Within r2SCAN, cubic gadolinium silicide (GdSi3) [Pm-3m, no. 221] is found to have a formation energy per atom of -0.1 eV per atom.

orthorhombic Ag2K2SiS4 [Fddd, no. 70] was studied in r²SCAN+rVV10, where its formation energy per atom equals -0.9 eV per atom.

Within r²SCAN+U, rhombohedral barium bismuth iron oxide (Ba2BiFeO6) [R-3m, no. 166] is found to have a formation energy per atom of -2.1 eV per atom.

Within r2SCAN, cubic lithium palladium iodide (Li6PdI8) [Fm-3m, no. 225] is found to have a formation energy per atom of -1.1 eV per atom.

Ba2Mg2Bi2O [I4/mmm] was studied in r²SCAN+rVV10, where its formation energy per atom equals -1.4 eV per atom.

Zr2Nb3GaSn3 [P63/mcm] was studied in PBE, where its formation energy per atom equals -0.3 eV per atom.

Within r²SCAN+rVV10, BaRhB [P4/nmm] is found to have a formation energy per atom of -0.5 eV per atom.

Within r²SCAN+U, Co2AsO6 [C2/m] is found to have a formation energy per atom of -1.1 eV per atom.

Within r2SCAN, Mg3SnP2Te2 [P-4m2] is found to have a formation energy per atom of -0.7 eV per atom.

Within r2SCAN, FeV3S6 [P6322] is found to have a formation energy per atom of -1.0 eV per atom.

Within r2SCAN, Th2USb2As3 [P4/nmm] is found to have a formation energy per atom of -1.1 eV per atom.

Within r2SCAN, orthorhombic Y-Zr-Sn compound YZrSn [Pnma, no. 62] is found to have a formation energy per atom of -0.6 eV per atom.

Within HSE06+D3, K2PbO3 [Cmc21] is found to have a formation energy per atom of -1.3 eV per atom.

Within r2SCAN, tetragonal Sc-Ta-Pt-Sn compound ScTaPt2Sn2 [I-42d, no. 122] is found to have a formation energy per atom of -0.9 eV per atom.

Na2B4O7 [C2] was studied in r2SCAN, where its formation energy per atom equals -2.4 eV per atom. As measured, Na2B4O7 (P-1) has a formation enthalpy of -786.6 kcal/mol, or -2.624 eV/atom (298 K, crystalline).

Within r2SCAN, hexagonal hafnium rhenium platinum silicide (Hf9Re3PtSi) [P6_3/mmc, no. 194] is found to have a formation energy per atom of -0.5 eV per atom.

Within r2SCAN, rhombohedral lithium yttrium copper telluride (LiY2CuTe4) [R3m, no. 160] is found to have a formation energy per atom of -1.3 eV per atom.

Within r2SCAN, Y2CuSi3 [P6/mmm] is found to have a formation energy per atom of -0.8 eV per atom.

KMn2P2 [I4/mmm] was studied in r2SCAN, where its formation energy per atom equals -0.7 eV per atom.

orthorhombic lithium beryllium nitride (Li4BeN2) [Immm, no. 71] was studied in r2SCAN, where its formation energy per atom equals -0.6 eV per atom.

Within r²SCAN+U, tetragonal radium manganese thorium oxide (RaMn2ThO6) [P4/mmm, no. 123] is found to have a formation energy per atom of -2.8 eV per atom.

triclinic Sc2MnLuNaF12 [P1, no. 1] was studied in r2SCAN, where its formation energy per atom equals -3.9 eV per atom.

orthorhombic CsBr2F [Cmcm, no. 63] was studied in r²SCAN+rVV10, where its formation energy per atom equals -1.5 eV per atom.

monoclinic (C2H10N2)(Br2)Br2 [C2/c, no. 15] was studied in r²SCAN+rVV10, where its formation energy per atom equals -0.4 eV per atom.